Calculated properties

compound & space group & case & method & remark & result \\
\hline
the reaction AlCl3* → AlCl2* + Cl* on Al-terminated Al3Ti(110) precovered with 17.9 Ti per nm² & - & 1.4 nm² cell & harmonic transition-state theory on RPBE//rev-vdW-DF2 & the surface itself rearranges; the program warned about an electronic state; may be too fast, as any rise to the separated fragments isn't counted & base-10 logarithm of the reactive sticking coefficient at 300 °C 0.0 \\
α-cristobalite SiO₂(101) surface with 4.9 single silanol groups/nm² & - & reaction O-Al(iBu)2* + H2O → O-Al(iBu)(OH)* + isobutane (co-reactant's ligand exchange; following O-H* + Al(iBu)3 → O-Al(iBu)2* + isobutane; the grafted Al is bonded to one O and one OH of the surface), cell area 1.63 nm² & HSE06-D3(BJ)//r2SCAN+rVV10 with a CCSD(T) cluster correction & r2SCAN+rVV10 missed its lab check on barriers & reaction barrier with respect to the adsorbed initial state 0.88 eV; ETS relative to the separated reactants 0.00 eV; reverse energy barrier from the product state before desorption 1.36 eV \\
In diffusion along the coincidence interface of Ir(111) with O-terminated α-quartz SiO2(0001) & - & matched at 13:4 surface cells, rotated by 13.9°, SiO2 strained by -0.4% and -0.4% & RPBE & the same calculation in r2SCAN missed its lab check; an idealized interface; metastable, as the host can rebuild around the defect & ΔE_seg (reference: most stable solute site in bulk Ir, negative = segregation favored) -1.83 eV \\
cuprite (Cu₂O) & - & H at an interstitial site complexed with Na incorporated on the Cu sublattice, charge state +1 & DFT (r2SCAN) & such values missed their lab check, which had only other elements & initial-state ΔBE(Cu 2p) vs. defect-free crystal (single atom at r = 2.7 Å from defect center) 0.45 eV; initial-state ΔBE(Cu 2p) vs. defect-free crystal (single atom at r = 2.8 Å from defect center) 0.53 eV; Cu 2p binding energy shift from the defect-free crystal in the initial-state approximation, for one atom 3.1 Å from the defect centre (lower value of 2 site types at this distance) 0.34 eV; Cu 2p BE(defective) − BE(pristine), initial state only, single atom, higher-valued of 2 kinds of site at 3.1 Å from the defect centre 0.47 eV; mean Cu 2p BE shift vs. defect-free bulk in the initial-state approximation (2 atoms 3.2 Å from the defect centre, lower-valued of 2 groups at this distance) 0.42 eV; Cu 2p BE(defective) − BE(pristine), initial state only, single atom, higher-valued of 2 kinds of site at 3.2 Å from the defect centre 0.53 eV \\
homogeneous gas-phase protolytic reaction between WOCl₃F and HF producing WOCl₂F₂ and HCl & - & - & ωB97M-V//ωB97X-D3(BJ) & - & Eckart-barrier tunneling enhancement factor at the highest saddle point at 100 °C 1.1; Eckart-barrier tunneling enhancement factor at the highest saddle point at 200 °C 1.1; Eckart-barrier tunneling enhancement factor at the highest saddle point at 300 °C 1; Eckart-barrier tunneling enhancement factor at the highest saddle point at 400 °C 1 \\
GaN(0001), with OH on three in four of the top Ga atoms and H2O on the rest & - & reaction O-H* + Si2Cl6 → O-Si(SiCl3)Cl2* + HCl (first ligand exchange; SiCl3 = trichlorosilyl), 1.05 nm² cell & transition-state theory on r2SCAN+rVV10 & this method missed its lab check on barriers; a more strongly bound state lies off this path; other bonds change too; the polar slab has an unscreened field & log k (base 10, s⁻¹) referenced to the adsorbed state, T = 100 °C 5.3; log k (base 10, s⁻¹) referenced to the adsorbed state, T = 200 °C 7.3; log k (base 10, s⁻¹) referenced to the adsorbed state, T = 300 °C 8.5; log k (base 10, s⁻¹) referenced to the adsorbed state, T = 400 °C 9.4 \\
gas-phase dissociative ionization e⁻ + MoCl3(NMe2) → MoCl3 + NMe2⁺ (rearranged) + 2 e⁻ & - & - & CCSD(T)//ωB97X-D3(BJ) & not checked against measurements & thermodynamic threshold (T = 0 K) 8.71 eV \\
(001)-oriented polar orthorhombic HfO₂ (space group Pca2_1) between short-circuited (110)-oriented tungsten electrodes & - & 8 cation planes thick, bcc W strained to fit the film, abrupt single-domain model, polarization counted from cubic fluorite, with 1/2 N added for each outermost cation at its top interface, polarized toward the top interface & TASK on r2SCAN+rVV10 geometries & the same calculation in HSE06 missed its lab check & electron barrier height for polarization directed away from the interface 2.26 eV; electron Schottky barrier height with polarization pointing toward the interface 2.45 eV; p-type SBH (polarization away from the interface) 3.59 eV; hole SBH at the interface on the head side of the polarization vector 3.40 eV \\
C₃≡Si• centre near the nitrided SiO₂/4H-SiC interfaces on the polar faces & - & 0.7 Å into the 4H-SiC from interface 1, the Si face, (0001), of 4H-SiC against nitrided SiO2, total charge 0, reaction: Si-H + HCl → Si-Cl + H2 & DFT (r2SCAN) & one path at one site in one model; not checked against measurements & forward activation energy 1.09 eV \\
regular Al–O bond near the interface between amorphous Si₃N₄ and amorphous Al₂O₃ on top of it & - & 1.1 Å into the amorphous Al2O3 from interface 1, total charge 0, reaction: Al-O + H2 → Al-H + H-O & RPBE + transition-state theory with a kT/h prefactor & one path at one site in one model; not checked against measurements & log10(k_forward [s⁻¹]), ZPE included, at 125 °C -7.0; log10(k_forward [s⁻¹]), ZPE included, at 400 °C 1.4; decadic logarithm of the ZPVE-corrected rate constant of the reverse reaction in s⁻¹ at 125 °C 8.8; decadic logarithm of the ZPVE-corrected rate constant of the reverse reaction in s⁻¹ at 400 °C 10.7 \\
diamond cubic Si & - & Ni at an interstitial site complexed with a substitutional Se dopant, total magnetic moment 0 μB for q = +2 and 1 μB for q = +1 & HISS & such values missed their lab check & full width at half maximum of the emission band at 0 K for electron capture at charge +2 0.07 eV; FWHM at 0 K of the luminescence from hole capture by a centre of charge +1 0.08 eV \\
homogeneous gas-phase protolytic reaction between BBr₂NH₂ and NH₃ producing BBr(NH₂)₂ and HBr & - & - & ωB97X-D3(BJ) & - & first reactant's reacting B–Br bond length 1.92 Å; Mayer bond index for the B-Br bond that reacts in the first reactant 1.26; q(B) (Hirshfeld, reactant 1) 0.13 e; length of the reacting H–N bond in the second reactant 1.01 Å; Mayer bond order (MBO) of the reactive H–N bond in the second reactant 1.00 \\
ZnO:S (wurtzite, 8.33% of anion sites substituted) & - & fully relaxed Zn₄₈O₄₄S₄ supercell & r2SCAN+rVV10 & not checked against measurements & longitudinal bulk acoustic wave velocity along the c axis, open circuit 6.48 km/s \\
CaMgSi₂O₆ (amorphous) & - & reaction Si-O + HF → Si-F + H-O of one molecule with one Si-O bond, at a representative 1.67 Å Si–O bond, with the attacked Si coordinated by 4 O, and the leaving O by 2 Si and 1 Ca at 88° and 111° to that bond & r2SCAN on r2SCAN+rVV10 geometries & the same calculation in r2SCAN+rVV10 missed its lab check on reaction energies; a learned potential made the glass; other bonds change too; the search is unsure in glasses with a metal & ΔrE relative to the infinitely separated molecule and glass, negative if exoergic -0.17 eV \\
P42/nmc-phase HfO₂ with 12.5% La and 6.25% Si cation substitution, compensated by vacancies on 3.12% of the O sites & - & relaxed lattice parameters and positions (zero stress), one Hf₂₆La₄Si₂O₆₂ SQS, no configurational averaging & DFT (LDA) & the same calculation in r2SCAN+rVV10 missed its lab check; the tetragonal cell is distorted, and is tetragonal only on average & energy relative to the polar o-phase (Pca2_1) -57.2 meV per formula unit \\
amorphous GaZnO_x (Ga/Zn = 1/5) & - & Zn atom (bonded to 4 O; to 5 O without the defect; 2.36 Å from the defect) at an O vacancy (charge 0; the missing O was bonded to 4 Zn; nearest metals Zn at 1.5 Å, Zn at 1.7 Å, Zn at 2.4 Å, Zn at 2.9 Å and Zn at 3.0 Å) & DFT (r2SCAN) & not checked against measurements; a learned potential made the glass; includes a lasting rearrangement of the glass; with the core hole its sign may differ & Zn 1s XPS binding energy shift (initial-state approximation) referenced to the mean of all Zn sites in the defect-free film -0.24 eV; initial-state ΔBE(Zn 1s) vs. the same atom without the defect 0.32 eV \\
Hf(NH₃)Br₂* → Hf(NH₃)Br* + Br* on Hf/N-terminated HfN(100) & - & - & r2SCAN+rVV10//rev-vdW-DF2 & this method puts whole depositions too far uphill & reaction energy relative to isolated adsorbed species, without coadsorbate interactions 0.55 eV \\
reaction Co(CH2CHCH2)(CO)3(g) + 1/4 chd(g) → Co(s) + 3/4 C6H6(g) + 3 CO(g) + 5/4 H2(g) & - & chd: 1,3-cyclohexadiene & optB88-vdW//rev-vdW-DF2 & this method missed its lab check, putting depositions too far uphill & reaction energy (electronic) 2.24 eV; thermodynamic driving force as ΔG of reaction at 200 °C, each gas at 1 bar -0.48 eV; thermodynamic driving force as ΔG of reaction at 300 °C, each gas at 1 bar -0.96 eV; thermodynamic driving force as ΔG of reaction at 400 °C, each gas at 1 bar -1.44 eV \\
amorphous InGaO_x (In/Ga = 1/5) & - & O atom (bonded to 3 Ga at 1.83 to 2.00 Å), no defects, quench #7 & r2SCAN with semicore states & such values missed their lab check; a learned potential made the glass & ¹⁷O quadrupolar coupling constant C_Q 4.77 MHz \\
amorphous InGaO_x (In/Ga = 2/1) & - & O atom (bonded to 2 In and 2 Ga; to 3 In and 2 Ga without the defect; 3.24 Å from the defect) at an O vacancy holding two H (charge 0; as two H on metals; the missing O was bonded to 2 In and 2 Ga; nearest metals Ga at 2.0 Å, Ga at 2.0 Å, In at 2.6 Å, In at 2.6 Å and Ga at 3.5 Å) & DFT (r2SCAN) & such values missed their lab check; a learned potential made the glass; the sign means little, as η is near 1 & ¹⁷O quadrupolar coupling constant C_Q 2.60 MHz; electric field gradient asymmetry parameter 0.90 \\
CdSe & P6₃mc & wurtzite phase, under uniaxial tensile stress in the [2-1-10] direction & DFT (r2SCAN) & - & lateral strain ε_lat normal to the plane containing the load axis and [0001] at 15% longitudinal tensile strain -9.0 %; lateral strain ε_lat normal to the plane containing the load axis and [0001] at 17.5% longitudinal tensile strain -10.9 %; lateral strain ε_lat normal to the plane containing the load axis and [0001] at 20% longitudinal tensile strain -13.0 %; lateral strain ε_lat normal to the plane containing the load axis and [0001] at 21.4% longitudinal tensile strain -14.5 %; lateral strain ε_lat normal to the plane containing the load axis and [0001] at 22% longitudinal tensile strain -15.1 %; lateral strain ε_lat normal to the plane containing the load axis and [0001] at 22.5% longitudinal tensile strain -15.7 % \\
MoSe₂ 5-layer with stacking sequence AbA/BcB/CaC/BcB/AbA & - & stacking written from the bottom layer up, anion sites capitalized & r2SCAN+rVV10 & not checked against measurements & valence band edge Ev at the zone centre relative to the vacuum above the top surface -5.158 eV; VBM weight on layer 1 from the bottom 3 %; VBM weight on layer 2 from the bottom 24 %; VBM weight on layer 3 from the bottom 45 %; VBM weight on layer 4 from the bottom 24 %; VBM weight on layer 5 from the bottom 3 % \\
substitutional F at the O site in a-InGaZnO with In:Ga:Zn = 1:3:2 & - & where the host O had one 1.82 Å bond to Ga and three bonds to Zn of 1.99, 2.00 and 2.02 Å & HSE06 (relaxed in HSE06) & a learned potential made the glass; not checked against measurements; one site in one model & Fermi level, counted upwards from the conduction band minimum, at which the ion takes two electrons and parts into a neutral O vacancy and a distant ion (charge +1) 0.30 eV \\
a-In–Ga–Zn–O with cation ratio In:Ga:Zn = 3:1:1 & - & In atom (bonded to 5 O; 3.87 Å from the defect) at interstitial H (charge -1; as H on metal; nearest metals In at 1.9 Å, In at 2.0 Å, Zn at 2.7 Å, Ga at 2.9 Å and In at 3.4 Å) & DFT (r2SCAN) & such values missed their lab check, which had only other elements; a learned potential made the glass; usually not the lowest form at this charge & C_Q(¹¹⁵In) 249 MHz; electric field gradient asymmetry parameter 0.35 \\
a-In–Ga–Zn–O with cation ratio In:Ga:Zn = 2:1:2 & - & In atom (bonded to 5 O; 3.11 Å from the defect) at an O vacancy holding one H (charge +1; as H on metal; the missing O was bonded to 2 Ga and 1 Zn; nearest metals Ga at 1.7 Å, Zn at 2.1 Å, Ga at 2.8 Å, Zn at 2.9 Å and In at 3.4 Å) & DFT (r2SCAN) & such values missed their lab check, which had only other elements; a learned potential made the glass; includes a lasting rearrangement of the glass & C_Q(¹¹⁵In) -137 MHz; electric field gradient asymmetry parameter 0.26 \\
m-HfO₂ & - & S incorporated on the O sublattice complexed with Mg incorporated on the Hf sublattice, charge 0, on the O site with 3 Hf at 2.04 to 2.14 Å, atom: O with 1 S at 1.70 Å, 1 Mg at 2.10 Å and 2 Hf at 2.20 to 2.45 Å, 1.7 Å from the defect & PBEsol ΔSCF on r2SCAN geometries & such values missed their lab check & O 1s binding energy shift with respect to the corresponding site in the pristine bulk 1.56 eV; O 1s binding energy minus its site-averaged value in the defect-free lattice 1.32 eV \\
amorphous Si2N2O with 1.7 NH2, 3.4 OH and 3.4 NH per nm² & - & etch step (*N)(*O)2SiF + HF(g) → (*N)(*O)SiF2 + *OH (HF breaking the Si-O back bond, with a neighbouring group of the surface as the proton's relay), at the Si that starts bonded to F at 1.59, O at 1.62, O at 1.62 and N at 1.70 Å, whose 1.62 Å bond breaks, 1.18 nm² cell & transition-state theory on r2SCAN+rVV10 & this method missed its lab check on barriers; its edge-sharing tetrahedra may be unusually reactive; one patch of a glass that a learned potential made; one site of one small amorphous model; the saddle may be that of another motion; the surface is metastable, as it has a lower form & log10 of the reaction rate per free site in s⁻¹ from the gas phase at 1 Torr and 250 °C -8.0; log10 of the reaction rate per free site in s⁻¹ from the gas phase at 1 Torr and 600 °C -3.6; decadic logarithm of the barrier-crossing rate constant in s⁻¹ from the adsorbed state at 25 °C -19.4; decadic logarithm of the barrier-crossing rate constant in s⁻¹ from the adsorbed state at 250 °C -5.5; decadic logarithm of the barrier-crossing rate constant in s⁻¹ from the adsorbed state at 600 °C 1.9 \\
single Al adatom at a triangular-microfacet step edge (B step) on the (0001) face of Zn & - & - & r2SCAN+rVV10 & this method missed its lab check on barriers; the adatom is metastable, as it's lower once it enters or rearranges the surface; probably depends on the cell's size & terrace hopping barrier, upper terrace 0.099 eV; Ehrlich-Schwoebel (ES) barrier, exchange mechanism, as descent saddle minus terrace saddle -0.082 eV \\
aqueous reaction CH₃C(O)OOH + SiF₃(Ge(SiH₃)₃) → CH₃COOH + SiF₃(OGe(SiH₃)₃) & - & 1 M undissociated species in pure water, implicit solvent only & ωB97M-V/SMD//B3LYP-D4 & checked against only a few measurements & G(products) − G(reactants) at 25 °C -445.1 kJ/mol; ΔrE (electronic) -450.1 kJ/mol \\
ordered GeSe₀.₇₅S₀.₂₅ & P-1 & Pt at an interstitial site, alloy with an ordered atomic arrangement & DD-RSH-CAM & a lower state may be missing; spin-orbit coupling matters here, and is left out; less sure for a partly filled d or f shell; a charge may not be stable; this method missed its lab check & E(0/2+) - E_VBM 0.26 eV; E_CBM - E(0/2+) 1.15 eV \\
luzonite Ga₀.₇₅Al₀.₂₅As & P-43m & Ta at an interstitial site, chemically ordered alloy, growth conditions giving the lowest formation energy, Δμ(Ta) = -0.51 eV with respect to elemental Ta & r2SCAN with HSE06 band edges & a lower state may be missing; an unsure finite-size correction; not checked against measurements & ΔEf(q = +4) with the Fermi energy at the VBM 3.43 eV; ΔEf(q = +3) with the Fermi energy at the VBM 2.88 eV \\
CH₂NH₂* dissociation to CH₂NH* + H* on the (110) face of Al-terminated D0₂₃ (ZrAl3-type) ZrAl₃ & - & - & harmonic transition-state theory on rev-vdW-DF2 & this method missed its lab check on barriers & base-10 logarithm of the forward reaction rate constant in s⁻¹ at 200 °C 0.2; base-10 logarithm of the forward reaction rate constant in s⁻¹ at 300 °C 2.4; base-10 logarithm of the forward reaction rate constant in s⁻¹ at 400 °C 4.0; log₁₀(k_−1/s⁻¹), reverse step, per site with θ = 1 for each reacting adsorbate, T = 300 °C 3.4 \\